Calculated properties

[RPBE on r²SCAN geometries] amorphous Ru50Ta50 with one Ru atom replaced by Mo, mean across local environments, one per site (remark: not checked against measurements; a learned potential made the glass; only 1 site gave a value; sites were chosen for an easy hop of the host's atom): binding energy to a neighboring Ru vacancy (positive = attractive) = -0.13 eV
[RPBE at r²SCAN's lattice] hafnia (Pca21), silicon-carbon pair (Si_Hf–C_O), charge +4, at a 4-fold site of O, C1 symmetry, local vibrational mode: the 2nd highest of 5, mainly a stretch of O-C (remark: its lab check passed, but had no case like this): ν_harm = 1394 cm⁻¹
[r²SCAN+rVV10] polar orthorhombic (Pca21) Hf0.5Zr0.5O2 with Sr on 3.12% of the cation sites and compensating vacancies on 1.56% of the O sites, (111) film at -1% biaxial strain, one quasi-random Zr16Hf15SrO63 cell, uniform polarization reversal with oxygen crossing the cation planes, through Pbcm (remark: this method missed its lab check; real films switch at far lower fields): intrinsic coercive field from max. dE/dP along the path, forward switching = 16.8 MV/cm, intrinsic switching field from the maximum slope of the energy path, backward = 16.6 MV/cm
[optB86b-vdW on r²SCAN geometries] tantalum disilicide (P6222), vacancy-assisted bismuth migration, on the Si sublattice, in a pair with one Si vacancy (remark: not checked against measurements): binding energy of the solute–vacancy pair (positive values mean binding) = 0.93 eV
[r²SCAN+rVV10] β-Si3N4(0001) with OH and NH coverages of 6.0 and 6.0 nm⁻², band of the antisymmetric Si-N stretch of NH bonded to two Si (mixed with the Si-O stretch of OH bonded to Si; bend of OH bonded to Si; 11 modes per cell), lateral cell size 1.5 nm² (remark: not checked against measurements): per-cell infrared absorption intensity for light polarized normal to the surface = 62 km/mol
[rev-vdW-DF2] H-passivated Si(110) surface with one H per top-layer Si, ordered monolayer of the alkene C10H20 (Si-H* + R-CH=CH2 → Si-CH2CH2R*, R = octyl) (remark: not checked against measurements; a small difference, which magnifies errors): reaction energy per additional molecule as coverage goes from 3.19 to 4.79 nm⁻² (negative if favourable) = -1.9 eV
[HSE06 hybrid DFT] beta-gallium(III) oxide, vacancy-beryllium pair (V_O–Be_Ga), CN(Ga site) = 6 O at 2.00 Å on average, CN(O site) = 3 Ga at 1.87 Å on average, total moment 1 μ_B in the 0 charge state and 0 μ_B in the -1 charge state, using the metastable structure of the 0 charge state (remark: one charge is never the lowest (negative U); such energies were too low in their lab check): E_em^vert (e⁻ capture, initial q = 0) = 0.44 eV, vertical optical ionization energy, electron to the conduction band, initial charge state -1 = 3.10 eV
[r²SCAN with semicore states] amorphous In-Ga-Zn oxide (In:Ga:Zn = 2:3:1), O atom (bonded to 1 In and 2 Ga at 1.86 to 2.11 Å), defect-free, quenched sample 3 (remark: such values missed their lab check; a learned potential made the glass): electric quadrupole coupling constant C_Q of the O-17 nucleus = 5.94 MHz
[HSE06+D3(BJ)] near-interface O dangling bond back-bonded to two Al for amorphous Al2O3 on monolayer MoS2, 1.7 Å into the amorphous Al2O3 from interface 1, total charge 0, reaction: O-H + H′2 → O-H′ + HH′ (remark: one path at one site in one model; an end point may not be fully relaxed; not checked against measurements): TS energy vs. isolated neutral passivated site + H2(g) = 1.11 eV, final-state energy relative to the isolated neutral passivated site and gas-phase H2 = -0.04 eV
[r2SCAN meta-GGA] gallium zinc oxide (amorphous, 1 Ga per 5 Zn), O atom (bonded to 4 Zn; 2.52 Å from the defect) at an O vacancy (charge +2; the missing O was bonded to 1 Ga and 2 Zn; nearest metals Zn at 1.8 Å, Zn at 1.8 Å, Ga at 2.9 Å, Zn at 3.1 Å and Zn at 3.5 Å) (remark: not checked against measurements; a learned potential made the glass; without the cell's charged background, about 0.2 eV higher per unit of positive charge; with the core hole its sign may differ): O 1s BE shift (initial state only) vs. mean O BE of the defect-free film = 0.01 eV, initial-state O 1s core-level binding energy shift relative to the same atom in the defect-free structure = 0.47 eV
[a mean-field microkinetic model on r²SCAN+rVV10//rev-vdW-DF2 (worse than guessing on published processes)] thermal ALD of Mo5Si3 on Si-terminated Mo5Si3(110) using MoF5, SiHCl3 and H2 in sequence, doses: 10 Pa for 2 s then 100 Pa for 10 s then 100 Pa for 10 s, with 5 s purges (remark: this model missed its lab check; growth from the precursor alone may be false; saturation is unsure, as dense layers rebuild the surface; no growth of Mo5Si3, with solid MoCl2 favoured; that may be false, as this functional puts deposition too far uphill; the outcome rests on a by-product's vapour pressure, which is very unsure): net Mo growth per cycle at 200 °C = 0.13 atoms/nm², net Si growth per cycle at 200 °C = 0.00 atoms/nm²
[PBEsol on rescaled r²SCAN geometries] ruthenium aluminide (Pm-3m), interstitial O paired with Ti substituting for Al, CsCl-type structure, 108-site supercell, separation 1.92 Å, no shared host neighbours, O with 1 Al neighbours (remark: not checked against measurements): pair binding energy (positive when binding is favorable) = 0.323 eV
[DD-RSH-CAM] ordered GeSe0.25S0.75 (P-1), erbium at the germanium position, atomically ordered alloy, substitution at the 2i Wyckoff site, 3 neighbouring S atoms, average site–S distance 2.44 Å: nearest-neighbor Er-S distance (charge state +1) = 2.71 angstrom, Δr(Er) from the lattice site, q = +1 = 0.44 angstrom
[r²SCAN ΔSCF on r²SCAN+rVV10 geometries] Ta(110) (clean surface), C atom (in C3H9Si; bonded to 3 H and Si) of the adsorbed product of the step SiHMe3 → SiMe3* + H*, adsorbate coverage of 0.81 per nm² (remark: not checked against measurements; the product may have lower forms): core-level C 1s binding-energy shift (relative to C bonded to 3 H and Si in gaseous SiHMe3, after adding the adsorbate-free surface's work function) = -1.21 eV, initial-state part of the C 1s shift (relative to C bonded to 3 H and Si in gaseous SiHMe3, after adding the adsorbate-free surface's work function) = 1.11 eV, final-state (screening) part of the C 1s shift (relative to C bonded to 3 H and Si in gaseous SiHMe3, after adding the adsorbate-free surface's work function) = -2.32 eV
[LAK with a full core hole on r²SCAN geometries] amorphous phase of In-Ga-Zn-O with 3:2:1 cation stoichiometry, O atom (of a hydroxyl; neighbours Zn at 2.08 Å (which has 4 O), In at 2.15 Å (6 O), In at 2.32 Å (6 O); H at 0.999 Å; 1.0 Å from the defect) at interstitial H (charge +1; as a hydroxyl; nearest metals In at 2.5 Å, Zn at 2.5 Å, Zn at 2.8 Å, In at 2.9 Å and In at 3.0 Å), 1 eV broadening, energies calibrated against the measured ZnO peak (remark: not checked against measurements; a learned potential made the glass): absolute height of the 1st of 3 peaks in the oxygen K-edge absorption spectrum = 0.72 Mb, σ_peak (O K-edge, 2nd of 3 peaks) = 1.48 Mb, σ_peak (O K-edge XAS, peak 3 of 3) = 0.46 Mb
[r2SCAN meta-GGA] O vacancy holding one H in amorphous In-Ti oxide (In:Ti = 5:1), q = 0, H–In = 1.88 and 2.00 Å, nearest O at 2.21 Å from H (remark: a learned potential made the glass): net atomic charge of H from Bader analysis = -0.42 e
[rev-vdW-DF2//r²SCAN+rVV10] GaMe3 adsorbed on AlN(0001), with OH on three in four of the top Al atoms and H2O on the rest, coverage 1.00 per nm², intact (remark: not checked against measurements; the slab has an unscreened polarization field; the surface is metastable, as it has a lower form; a bond of the surface opens): adsorption energy (negative if bound) = -0.66 eV
[r²SCAN+rVV10] a single Sb adatom on Mo(100) (remark: this method missed its lab check on barriers; the slab's magnetism may be an artefact): activation energy for adatom hopping along the easiest direction = 1.212 eV
[PBEsol ΔSCF on r²SCAN+rVV10 geometries] ZnO(0001) (wurtzite, hydroxylated, 5.6 bridging OH/nm²), surface O atom (bonded to Zn, and to Sn of the adsorbate; 0.6 Å above the adsorbate-free surface's top heavy atom) beside the adsorbed product of the step O-H* + SnI4 → O-SnI3* + HI, adsorbate coverage of 0.92 per nm² (remark: its lab check passed, but had no case like this; the slab has an unscreened polarization field; the slab's own field lowers the top's lines by roughly 0.2 eV against the substrate's; the product may have lower forms): O 1s binding energy (referenced to the vacuum level of the adsorbate-free surface, calibrated to one measured line) = 532.88 eV, oxygen 1s core-electron binding energy shift (ΔCEBE) from the same level in the substrate = -0.64 eV
[r²SCAN-D4//rev-vdW-DF2] solid Cr(C4H7)(C5H5)(CO)2 (C4H7 has SMILES C=C([CH2-])C), P21/c molecular crystal with 4 formula units in the primitive unit cell (remark: the same calculation in rev-vdW-DF2 missed its lab check on differences between like compounds): static sublimation energy without vibrational contributions = 94.1 kJ/mol, ΔH_sub(298 K) = 87.9 kJ/mol, D4 dispersion contribution to the static sublimation energy = 51.2 kJ/mol
[rev-vdW-DF2//r²SCAN+rVV10] CoCl2(10-14) surface, reaction Co* + Cl* + Hdmae(g) → Co(dmae)* + HCl(g) (dmae = 2-dimethylaminoethoxide) at a top Co atom (originally bonded to 5 Cl), lateral cell area of 1.49 nm² (remark: not checked against measurements): ΔE_uptake of the ligand = -0.45 eV
[RPBE//r²SCAN+rVV10] chlorine-passivated (2×1) reconstruction of the germanium (001) surface, outside the reaction site, reaction SbH3(g) → SbH2* + H* (dissociative adsorption) at the two atoms of one dimer (bare Ge and bare Ge), 2.56 nm² slab cell (remark: not checked against measurements): E_ads before reaction (negative = bound) = -0.50 eV, reaction energy relative to the separated reactants = -1.23 eV
[r2SCAN meta-GGA] orthorhombic tantalum(V) nitride, beryllium at the tantalum position, 8f position, CN = 6 (N), average neighbour distance 2.09 Å: nearest-neighbor Be-N distance (charge state +1) = 1.72 angstrom, Δr(Be) from the lattice site, q = +1 = 0.62 angstrom, nearest-neighbor Be-N distance (charge state -3) = 1.64 angstrom, Δr(Be) from the lattice site, q = -3 = 0.78 angstrom
[LAK on r²SCAN geometries] gallium zinc oxide (amorphous, 1 Ga per 1 Zn), Ga atom (bonded to 4 O; 2.42 Å from the defect) at an O vacancy (charge +2; the missing O was bonded to 2 Ga and 1 Zn; nearest metals Zn at 1.8 Å, Ga at 2.0 Å, Ga at 2.4 Å, Ga at 3.0 Å and Zn at 3.2 Å) (remark: such values missed their lab check; a learned potential made the glass; the sign means little, as η is near 1): nuclear quadrupole coupling constant C_Q of ⁷¹Ga = 22.8 MHz